First-principles data

1. tetragonal Cs2SnICl5 [I4mm, tetragonal]: B3LYP (remark: doubtful: it includes the strain energy of another functional's geometry) excess enthalpy over a mechanical mixture of Fm-3m Cs2SnI6 and Fm-3m Cs2SnCl6 11.87 meV/atom
2. orthorhombic Cs2SnI3Cl3 [Fmm2, orthorhombic]: DFT (PBEsol) (remark: doubtful: it includes the strain energy of another functional's geometry) excess enthalpy over a mechanical mixture of Fm-3m Cs2SnI6 and Fm-3m Cs2SnCl6 21.34 meV/atom